Relaxed structures from a DFT study of the step O-HfCl3* + Me2NNH2 → O-HfCl2(NHNMe2)* + HCl (earlier: HfCl4 binds at O-H and loses Cl as HCl) on α-cristobalite SiO2(101) with 4.9 single silanols per nm²

They can include metastable forms, forms that only their symmetry keeps from distorting, and reference structures, such as a clean host or a free molecule. Many lattices were held, and may come from another functional. Learned potentials proposed many of the starting structures, and made any amorphous part.

A slab (2 C, 2 Cl, 22 H, 1 Hf, 2 N, 64 O and 32 Si atoms), relaxed in r2SCAN+rVV10 with the first 40 atoms held:
125
Lattice="12.8567 0 0 -2.0524 12.6918 0 0 0 22" pbc="T T F"
H 7.08 2.814 4.75
H 3.353 5.987 4.75
H -0.375 9.16 4.75
H 8.755 12.333 4.75
H 1.73 0.184 5.224
H 10.859 3.357 5.224
H 7.132 6.53 5.224
H 3.405 9.703 5.224
O 5.86 1.102 6.082
Si 6.589 2.542 6.105
O 2.133 4.275 6.082
Si 2.862 5.715 6.105
O 11.262 7.448 6.082
Si -0.866 8.888 6.105
O 7.535 10.621 6.082
Si 8.264 12.061 6.105
O 9.266 0.518 6.524
O 5.539 3.691 6.524
O 1.812 6.864 6.524
O 10.942 10.037 6.524
Si 2.254 0.294 6.593
O 0 2.816 6.648
Si 11.383 3.467 6.593
O 9.129 5.989 6.648
Si 7.656 6.64 6.593
O 5.402 9.162 6.648
Si 3.929 9.813 6.593
O 1.675 12.335 6.648
O 2.383 1.84 7.04
O 11.512 5.013 7.04
O 7.785 8.186 7.04
O 4.058 11.358 7.04
Si 5.232 0.017 7.095
Si 1.505 3.19 7.095
Si 10.634 6.363 7.095
Si 6.907 9.536 7.095
O 7.806 2.577 7.164
O 4.078 5.75 7.164
O 0.351 8.923 7.164
O 9.48 12.096 7.164
Si 9.1 1.718 7.601
O 10.409 2.668 7.62
Si 5.378 4.894 7.598
O 6.682 5.848 7.617
Si 1.65 8.064 7.595
O 2.953 9.019 7.619
Si 10.782 11.24 7.607
O -0.774 12.198 7.615
O 5.249 0.668 8.575
O 1.539 3.808 8.585
O 10.649 6.983 8.589
O 6.958 10.187 8.569
O 8.853 1.138 9.09
O 5.175 4.323 9.092
O 1.448 7.449 9.076
O 10.621 10.675 9.112
O 5.558 8.459 9.943
Si 4.597 0.42 10.028
O 0.081 2.155 10.028
Si 0.894 3.554 10.038
O 9.281 5.282 10.048
Si 6.323 9.884 10.015
O 1.763 11.696 9.985
Si 10.026 6.72 10.055
O 3.606 1.626 10.419
O -0.126 4.767 10.368
O 9.005 7.914 10.426
O 5.265 11.058 10.373
Si 9.402 1.289 10.605
Si 5.707 4.517 10.608
Si 1.986 7.672 10.583
Si -1.738 10.868 10.646
O 10.87 0.637 10.712
O 7.165 3.851 10.778
O 3.454 7.027 10.785
O 2.122 9.238 10.923
O -0.263 10.252 10.878
O 9.538 2.841 11.037
O 5.852 6.077 11.009
O 5.787 0.398 11.133
Si 12.374 1.085 11.114
Si 8.693 4.221 11.132
Si 4.99 7.439 11.068
O 7.478 9.907 11.14
Si 1.296 10.618 11.108
O -1.653 12.427 11.068
O 2.044 3.569 11.171
O 11.212 6.734 11.16
Si -0.301 5.906 11.499
Si 5.043 12.22 11.468
O 8.387 0.482 11.587
Si 3.396 2.769 11.561
O 4.661 3.776 11.584
O 0.962 6.912 11.585
Si 8.814 9.076 11.551
O 10.087 10.065 11.592
O 5.233 8.208 12.481
O 12.467 1.693 12.614
O 8.757 4.846 12.627
O 1.649 11.21 12.557
H 12.354 2.64 12.752
O -0.507 5.129 12.924
O 4.666 11.461 12.901
O 3.168 2.151 13.033
H 9.616 5.093 12.983
O 8.66 8.465 13.04
H 5.086 10.598 13.051
H 7.85 7.98 13.223
H 4.594 8.206 13.209
H 3.96 1.944 13.556
H -0.048 5.475 13.693
H 1.116 0.138 13.85
H -0.468 11.11 13.821
Hf 2.655 11.558 14.189
C -0.594 11.987 14.452
Cl 5.669 1.04 14.638
Cl 3.704 9.472 14.898
N 0.693 12.331 15.075
H -1.338 11.773 15.232
H 2.236 1.646 15.389
N 1.363 11.233 15.674
C 2.594 0.794 15.97
H 3.555 1.031 16.419
H 0.832 10.704 16.357
H 1.866 0.557 16.757

A slab (2 C, 2 Cl, 22 H, 1 Hf, 2 N, 64 O and 32 Si atoms), relaxed in rev-vdW-DF2 with the first 40 atoms held:
125
Lattice="12.8567 0 0 -2.0524 12.6918 0 0 0 22" pbc="T T F"
H 7.08 2.814 4.75
H 3.353 5.987 4.75
H -0.375 9.16 4.75
H 8.755 12.333 4.75
H 1.73 0.184 5.224
H 10.859 3.357 5.224
H 7.132 6.53 5.224
H 3.405 9.703 5.224
O 5.86 1.102 6.082
Si 6.589 2.542 6.105
O 2.133 4.275 6.082
Si 2.862 5.715 6.105
O 11.262 7.448 6.082
Si -0.866 8.888 6.105
O 7.535 10.621 6.082
Si 8.264 12.061 6.105
O 9.266 0.518 6.524
O 5.539 3.691 6.524
O 1.812 6.864 6.524
O 10.942 10.037 6.524
Si 2.254 0.294 6.593
O 0 2.816 6.648
Si 11.383 3.467 6.593
O 9.129 5.989 6.648
Si 7.656 6.64 6.593
O 5.402 9.162 6.648
Si 3.929 9.813 6.593
O 1.675 12.335 6.648
O 2.383 1.84 7.04
O 11.512 5.013 7.04
O 7.785 8.186 7.04
O 4.058 11.358 7.04
Si 5.232 0.017 7.095
Si 1.505 3.19 7.095
Si 10.634 6.363 7.095
Si 6.907 9.536 7.095
O 7.806 2.577 7.164
O 4.078 5.75 7.164
O 0.351 8.923 7.164
O 9.48 12.096 7.164
Si 9.102 1.713 7.622
Si 5.38 4.888 7.619
O 6.691 5.849 7.648
Si 1.652 8.059 7.618
O 2.963 9.021 7.649
Si 10.783 11.234 7.628
O -0.764 12.197 7.647
O 10.418 2.669 7.651
O 5.247 0.677 8.589
O 1.544 3.819 8.597
O 10.647 6.994 8.601
O 6.957 10.199 8.58
O 8.841 1.12 9.117
O 5.163 4.296 9.116
O 1.446 7.438 9.11
O 10.6 10.655 9.139
O 5.553 8.455 9.97
Si 6.309 9.898 10.033
O 1.761 11.687 10.015
Si 4.586 0.43 10.052
O 0.086 2.147 10.051
Si 0.888 3.565 10.058
O 9.278 5.275 10.076
Si 10.013 6.732 10.077
O 3.572 1.635 10.441
O -0.154 4.78 10.379
O 8.973 7.927 10.446
O 5.229 11.071 10.384
Si 9.419 1.268 10.636
Si 5.724 4.489 10.637
Si 2.003 7.656 10.628
O 10.888 0.584 10.728
Si -1.732 10.843 10.679
O 7.18 3.786 10.798
O 3.471 6.982 10.833
O -0.256 10.188 10.889
O 5.908 6.06 11.025
O 2.17 9.23 10.977
Si 12.391 1.064 11.149
O 9.593 2.828 11.071
Si 5.016 7.415 11.111
Si 1.299 10.6 11.149
O -1.604 12.41 11.106
O 5.775 0.433 11.18
O 2.033 3.607 11.214
Si 8.707 4.199 11.171
O 11.199 6.765 11.203
O 7.462 9.949 11.179
Si -0.316 5.91 11.54
Si 5.029 12.228 11.508
O 8.396 0.476 11.643
Si 3.381 2.776 11.608
O 4.671 3.772 11.642
O 0.968 6.907 11.648
Si 8.789 9.083 11.597
O 10.089 10.058 11.657
O 5.282 8.162 12.548
O 1.61 11.203 12.617
O 12.468 1.668 12.666
O 8.743 4.816 12.683
H 12.307 2.619 12.804
O -0.546 5.119 12.971
O 4.645 11.46 12.951
O 3.138 2.152 13.089
H 9.601 5.085 13.053
O 8.602 8.46 13.091
H 5.102 10.608 13.12
H 7.737 8.051 13.271
H 4.609 8.204 13.261
H 3.94 1.935 13.616
H -0.015 5.411 13.729
H -0.518 11.031 13.917
H 1.03 0.062 13.981
Hf 2.623 11.525 14.262
C -0.652 11.903 14.569
Cl 5.614 1.018 14.73
Cl 3.7 9.434 14.944
N 0.64 12.26 15.184
H -1.387 11.658 15.361
H 2.17 1.583 15.51
N 1.341 11.165 15.76
C 2.54 0.723 16.087
H 3.511 0.967 16.534
H 0.831 10.612 16.455
H 1.815 0.477 16.886

A slab (2 C, 2 Cl, 22 H, 1 Hf, 2 N, 64 O and 32 Si atoms), relaxed in PBEsol with the first 40 atoms held:
125
Lattice="12.8567 0 0 -2.0524 12.6918 0 0 0 22" pbc="T T F"
H 7.08 2.814 4.75
H 3.353 5.987 4.75
H -0.375 9.16 4.75
H 8.755 12.333 4.75
H 1.73 0.184 5.224
H 10.859 3.357 5.224
H 7.132 6.53 5.224
H 3.405 9.703 5.224
O 5.86 1.102 6.082
Si 6.589 2.542 6.105
O 2.133 4.275 6.082
Si 2.862 5.715 6.105
O 11.262 7.448 6.082
Si -0.866 8.888 6.105
O 7.535 10.621 6.082
Si 8.264 12.061 6.105
O 9.266 0.518 6.524
O 5.539 3.691 6.524
O 1.812 6.864 6.524
O 10.942 10.037 6.524
Si 2.254 0.294 6.593
O 0 2.816 6.648
Si 11.383 3.467 6.593
O 9.129 5.989 6.648
Si 7.656 6.64 6.593
O 5.402 9.162 6.648
Si 3.929 9.813 6.593
O 1.675 12.335 6.648
O 2.383 1.84 7.04
O 11.512 5.013 7.04
O 7.785 8.186 7.04
O 4.058 11.358 7.04
Si 5.232 0.017 7.095
Si 1.505 3.19 7.095
Si 10.634 6.363 7.095
Si 6.907 9.536 7.095
O 7.806 2.577 7.164
O 4.078 5.75 7.164
O 0.351 8.923 7.164
O 9.48 12.096 7.164
Si 9.104 1.718 7.614
O 10.417 2.67 7.638
Si 5.381 4.89 7.61
O 6.687 5.851 7.636
Si 1.656 8.062 7.613
O 2.959 9.026 7.637
Si 10.785 11.237 7.624
O -0.766 12.198 7.635
O 5.241 0.67 8.586
O 1.545 3.804 8.598
O 10.653 6.983 8.602
O 6.927 10.181 8.585
O 8.858 1.145 9.115
O 5.174 4.293 9.101
O 1.484 7.457 9.112
O 10.617 10.683 9.145
O 1.743 11.726 10.042
Si 4.583 0.455 10.051
O 0.077 2.176 10.08
Si 0.897 3.578 10.063
O 9.234 5.317 10.076
Si 10.013 6.743 10.075
O 5.496 8.517 10.051
Si 6.3 9.926 10.054
O 3.589 1.673 10.432
O -0.124 4.81 10.362
O 9.006 7.964 10.43
O 5.26 11.128 10.413
Si 9.42 1.329 10.632
Si 5.717 4.514 10.62
Si 2.001 7.694 10.639
Si -1.744 10.879 10.691
O 10.876 0.641 10.76
O 7.165 3.81 10.813
O 3.46 7.039 10.915
O -0.268 10.246 10.933
O 5.901 6.087 10.961
O 2.14 9.268 10.977
O 9.583 2.886 11.053
O -1.639 12.44 11.125
O 5.774 0.469 11.169
Si 12.38 1.104 11.179
O 2.037 3.618 11.217
Si 8.684 4.242 11.175
O 11.183 6.738 11.212
Si 5.018 7.428 11.169
O 7.475 9.973 11.169
Si 1.289 10.64 11.172
Si -0.307 5.921 11.531
Si 5.042 12.299 11.507
O 8.392 0.558 11.643
Si 3.393 2.802 11.603
O 4.661 3.819 11.629
O 0.945 6.951 11.634
Si 8.792 9.101 11.587
O 10.084 10.081 11.66
O 1.633 11.227 12.637
O 12.473 1.699 12.692
O 8.728 4.844 12.685
O 5.377 7.992 12.657
H 12.348 2.657 12.821
O -0.504 5.136 12.964
H 9.561 5.23 13.004
O 4.653 11.601 12.976
O 3.166 2.178 13.081
O 8.564 8.462 13.064
H 7.662 8.114 13.212
H 4.712 8.379 13.273
H 5.177 10.835 13.294
H 3.972 1.973 13.613
H 0.103 5.389 13.678
H -0.442 11.005 13.97
H 1.061 0.019 14.091
Hf 2.668 11.6 14.244
C -0.581 11.855 14.652
Cl 5.56 1.109 14.757
Cl 3.88 9.57 14.888
N 0.71 12.228 15.238
H -1.292 11.573 15.455
H 2.226 1.537 15.588
N 1.455 11.152 15.764
C 2.609 0.671 16.152
H 0.997 10.576 16.477
H 3.585 0.921 16.59
H 1.891 0.412 16.956
